Computed values

compound; space group; functional; remark; relative energy vs. the P63/m polymorph [meV/atom]
willemite-II N4Si3; -; DFT (r2SCAN); doubtful: it includes the strain energy of another functional's geometry; 97.57
gamma-Ge3N4; Fd-3m; WC; doubtful: it includes the strain energy of another functional's geometry; 55.21